1. free-standing TiO2 in the rutile structure (P42/mnm, (001) slab, thickness = 10 cation layers), 2×2 supercell, 2 NH3 adsorbed on each surface per 84 Å² cell: r2SCAN on r2SCAN+rVV10 geometries (remark: not checked against measurements; sensitive to the arrangement of H) absolute vacuum-level difference between the two surfaces 0.00 eV
2. t-Hf0.5Zr0.5O2 (101) slab in vacuum (P42/nmc, 5 cation layers), top and bottom each with 2 NH instead of O per 45 Å² cell, alternating atomic layers of Hf and Zr, (hkl) in the 3.6 × 3.6 × 5.2 Å setting: r2SCAN+rVV10 (remark: not checked against measurements; sensitive to the arrangement of H) absolute vacuum-level difference between the two surfaces 0.04 eV, shift in bulk-based ionization potential from the bare-slab value (averaged over both surfaces) -0.95 eV
3. t-ZrO2 (110) slab in vacuum (P42/nmc, 6 cation layers), top and bottom surfaces each with 3 H2O added per 26 Å², Miller indices of the 3.6 × 3.6 × 5.2 Å cell: LDA on r2SCAN+rVV10 geometries (remark: not checked against measurements; some molecules are loosely bound and turn easily; sensitive to the arrangement of H) absolute vacuum-level difference between the two surfaces 0.00 eV
4. unsupported (100) thin film of β-phase (C2/m) Ga2O3 with a thickness of 6 cation layers, indexing cell 12.2 × 3.0 × 5.8 Å, surface cell 2×1, NH3 coverage per face: 2 per 35 Å²: LDA on r2SCAN+rVV10 geometries (remark: not checked against measurements; some molecules are loosely bound and turn easily; sensitive to the arrangement of H) absolute vacuum-level difference between the two surfaces 0.00 eV
5. free-standing (100) slab of polar orthorhombic (Pca21) HfO2 with 6 cation layers, top and bottom surfaces each with 1 adsorbed NH3 per 25 Å² cell, polar direction c: PBEsol on r2SCAN+rVV10 geometries (remark: not checked against measurements; sensitive to the arrangement of H) absolute vacuum-level difference between the two surfaces 1.17 eV
6. isolated MgO(100) slab of 8 cation planes built from the B1 (Fm-3m) phase, 2×2 supercell, 2 NH3 adsorbed on each surface per 35 Å² cell: LDA on r2SCAN+rVV10 geometries (remark: not checked against measurements; sensitive to the arrangement of H) absolute vacuum-level difference between the two surfaces 0.00 eV
7. a free-standing (10-10) film of 12 cation layers cut from α (corundum, R-3c) Al2O3, indexed on a 4.8 × 4.8 × 13.0 Å cell, with 3 × (O replaced by NH) on each face per 62 Å² cell: r2SCAN on r2SCAN+rVV10 geometries (remark: not checked against measurements; sensitive to the arrangement of H) absolute vacuum-level difference between the two surfaces 0.00 eV
8. free-standing GeO2 in the rutile structure (P42/mnm, (110) slab, thickness = 4 cation layers), 2×1 supercell, 2 H2O adsorbed on each surface per 36 Å² cell: PBEsol on r2SCAN+rVV10 geometries (remark: not checked against measurements; sensitive to the arrangement of H) absolute vacuum-level difference between the two surfaces 0.00 eV